Computed values

We ran HISS on a Tc dopant on an In site in indium phosphide (InP) (net spin 2 μB at charge +2 and 1 μB at charge +1) (remark: such barriers missed their lab check, and real ones can be far lower) and found that its classical barrier to hole trapping by the defect in charge state +1, from configuration-coordinate curves is 0.01 eV and its Marcus barrier for valence-band hole capture by the +1 charge state is 0.01 eV.

We ran rev-vdW-DF2 on the band of the bend of SiH bonded to three Si (2 modes per cell) at the reacting site after the step AsH3(g) → AsH2* + H* (at an adatom and the nearest rest atom (bare Si and bare Si)) on clean, adatom-reconstructed silicon(111)-2×2 surface (1.5 nm² cell) (remark: the product may have lower forms) and found that its harmonic freq. (intensity-weighted avg.) is 603 cm^-1.